Al2Mg (I4/mmm, #139); r²SCAN; magnetic moment per atom 0.00 μB per atom
Au2Cl4Zn (I-4, #82); r²SCAN+rVV10; magnetic moment per atom 0.00 μB per atom
B2Mg2O (R-3m, #166); r²SCAN; magnetic moment per atom 0.00 μB per atom
CsKHfCl6 (P21/m); r²SCAN; magnetic moment per atom 0.00 μB per atom
KNbO3 (C2/m, #12); r²SCAN; magnetic moment per atom 0.00 μB per atom
BKNa2P2 (C2/m, #12); r²SCANh; magnetic moment per atom 0.00 μB per atom
Co3NPt (Pm-3m, #221); r²SCAN; magnetic moment per atom 1.12 μB per atom
Ba6HgO18Sn3Ta2 (I4/m, #87); r²SCAN; magnetic moment per atom 0.00 μB per atom
NbSe2I2 (C2/m); optB86b-vdW; magnetic moment per atom 0.00 μB per atom
KSn2As2 (C2/m); r²SCAN; magnetic moment per atom 0.00 μB per atom
YHg2Tl (P4/mmm); r²SCAN; magnetic moment per atom 0.00 μB per atom
Nb3P2Te2 (R-3m, #166); r²SCAN+rVV10; magnetic moment per atom 0.00 μB per atom
cubic Br3CsSn; r²SCAN+rVV10; magnetic moment per atom 0.00 μB per atom
Na2W4O13 (C2); r²SCAN; magnetic moment per atom 0.00 μB per atom
Ca5MgTi6O18 (P3); r²SCAN; magnetic moment per atom 0.00 μB per atom
AgBi2O4Rb (P-3m1, #164); r²SCAN; magnetic moment per atom 0.00 μB per atom
Ag2CO3 (P21/m, #11); r²SCAN+D4; magnetic moment per atom 0.00 μB per atom
As4BrKO6 (P6/mmm, #191); rev-vdW-DF2; magnetic moment per atom 0.00 μB per atom
V5NiGe2 (I4/mcm); r²SCAN; magnetic moment per atom 0.00 μB per atom
ordered Sc0.5Al0.5N (P3m1, #156); r²SCAN+rVV10; magnetic moment per atom 0.00 μB per atom
Ba2TiO4 (Fmm2); r²SCAN; magnetic moment per atom 0.00 μB per atom
KO2Sc (P63/mmc, #194); r²SCAN; magnetic moment per atom 0.00 μB per atom
Li2MgS4Sn (I-4, #82); r²SCAN; magnetic moment per atom 0.00 μB per atom
Al2BaGe2O8 (P-31c, #163); r²SCAN; magnetic moment per atom 0.00 μB per atom
BiBrO2Pb (P4/mmm, #123); r²SCAN; magnetic moment per atom 0.00 μB per atom
KN3Si2 (C2/c, #15); HSE06; magnetic moment per atom 0.00 μB per atom
N3NaRe (P1, #1); PBEsol; magnetic moment per atom 0.00 μB per atom
CaS3Th2 (I4/mmm, #139); r²SCAN+rVV10; magnetic moment per atom 0.00 μB per atom
ordered LiI0.4Br0.6 (Cmc21, #36); r²SCAN+D4; magnetic moment per atom 0.00 μB per atom
AgCd5Na2 (I4/mmm, #139); r²SCAN; magnetic moment per atom 0.00 μB per atom
Li2Ba4Cd3As6 (Cmcm); r²SCAN+rVV10; magnetic moment per atom 0.00 μB per atom
LuSn3 (Pm-3m, #221); r²SCAN; magnetic moment per atom 0.00 μB per atom